Task: estimate the r2SCAN result for PtAl2 (Fm-3m) (cubic fluorite, compressed along [100] with the remaining strain components free to relax).
Answer: relative volume change at 0.8% compressive strain -0.2 %, relative volume change at 2% compressive strain -0.5 %, relative volume change at 4% compressive strain -1.0 %, relative volume change at 6% compressive strain -1.7 %, relative volume change at 8% compressive strain -2.4 % and relative volume change at 10% compressive strain -3.0 %

Q: What does r2SCAN give for ordered P-for-As substitution (1 per 8 As sites) in GaAs (F-43m) (charge-neutral Ga8As7P cell with F-43m symmetry, sheared on the (111) plane in the [11-2] direction, remaining stresses relaxed to zero)?
A: The volume strain ε_V under 1.4% applied shear strain is 0.0 %, the volume strain ε_V under 3.5% applied shear strain is 0.0 %, the volume strain ε_V under 7% applied shear strain is -0.1 %, the volume strain ε_V under 10.5% applied shear strain is -0.1 %, the volume strain ε_V under 14% applied shear strain is -0.3 % and the volume strain ε_V under 17.5% applied shear strain is -0.5 %.

Q: What does r2SCAN give for Sn (I41/amd) (white-tin-type structure, in shear on (010) along [001], other stresses relaxed)?
A: The volume strain ε_V under 7.9% applied shear strain is 0.3 %, the volume strain ε_V under 8.8% applied shear strain is 0.5 % and the volume strain ε_V under 10.5% applied shear strain is 0.7 %.

Task: estimate the r2SCAN result for Ge (P6_3/mmc) (hexagonal-diamond structure, in tension along [10-10], other stresses relaxed).
Answer: volumetric strain at a tensile strain of 15% 10.4 %, volumetric strain at a tensile strain of 17.5% 11.6 %, volumetric strain at a tensile strain of 20% 12.6 %, volumetric strain at a tensile strain of 22.5% 13.3 % and volumetric strain at a tensile strain of 25% 13.7 %

Task: estimate the r2SCAN result for BeTe (F-43m) (pure shear stress on the (111) plane in the [11-2] direction).
Answer: volume strain ε_V under 21% applied shear strain -0.4 %, volume strain ε_V under 24.5% applied shear strain -0.6 %, volume strain ε_V under 28% applied shear strain -0.9 %, volume strain ε_V under 31.5% applied shear strain -1.2 %, volume strain ε_V under 35% applied shear strain -1.5 % and volume strain ε_V under 38.5% applied shear strain -1.8 %

Task: estimate the r2SCAN result for Al3Sc (Pm-3m) (L12 structure, in shear on (110) along [001], other stresses relaxed).
Answer: volume strain ε_V under 1.4% applied shear strain 0.0 %, volume strain ε_V under 3.5% applied shear strain 0.1 %, volume strain ε_V under 7% applied shear strain 0.6 %, volume strain ε_V under 10.5% applied shear strain 1.3 %, volume strain ε_V under 14% applied shear strain 2.3 % and volume strain ε_V under 17.5% applied shear strain 3.6 %

Q: What does r2SCAN give for Rh (Fm-3m) (under uniaxial tension along [221], all other stress components relaxed) (remark: past the first instability in r2SCAN)?
A: The volumetric strain at a tensile strain of 8.8% is 4.3 %, the volumetric strain at a tensile strain of 10% is 4.7 %, the volumetric strain at a tensile strain of 11.2% is 5.0 % and the volumetric strain at a tensile strain of 12.5% is 5.0 %.

Task: estimate the r2SCAN result for NiSi2 (Fm-3m) (fluorite structure, uniaxial tension along [111], all other stress components relaxed).
Answer: volumetric strain at a tensile strain of 1% 0.5 %, volumetric strain at a tensile strain of 2.5% 1.3 %, volumetric strain at a tensile strain of 5% 2.3 %, volumetric strain at a tensile strain of 7.5% 3.3 %, volumetric strain at a tensile strain of 10% 4.6 % and volumetric strain at a tensile strain of 12.5% 5.9 %

Task: estimate the r2SCAN result for TiAl (P4/mmm) (CuAu-type (L1₀), [110] tension under uniaxial stress).
Answer: volumetric strain at a tensile strain of 1% 0.5 %, volumetric strain at a tensile strain of 2.5% 1.1 % and volumetric strain at a tensile strain of 5% 2.1 %

Task: estimate the r2SCAN result for ordered Cr-for-Mo substitution (1 per 16 Mo sites) in Mo (Im-3m) (charge-neutral Mo15Cr cell with Pm-3m symmetry, uniaxial tensile loading along [100], all other stress components relaxed to zero) (remark: run without spin, though a magnetic state lies lower at the highest stress).
Answer: volumetric strain at a tensile strain of 12.5% 5.2 %, volumetric strain at a tensile strain of 13.8% 5.3 % and volumetric strain at a tensile strain of 15% 5.3 %

Task: estimate the r2SCAN result for WC (P-6m2) (WC-type, [0001] tension under a constant hydrostatic tensile stress of 2 GPa, other stress components relaxed, stress and strain relative to the hydrostatic state).
Answer: volumetric strain at a tensile strain of 1% 0.7 %, volumetric strain at a tensile strain of 2.5% 1.7 %, volumetric strain at a tensile strain of 5% 3.4 %, volumetric strain at a tensile strain of 7.5% 5.1 % and volumetric strain at a tensile strain of 10% 6.8 %

Task: estimate the r2SCAN result for AlP (F-43m) (under uniaxial tension along [110], all other stress components relaxed).
Answer: volumetric strain at a tensile strain of 30% 2.9 %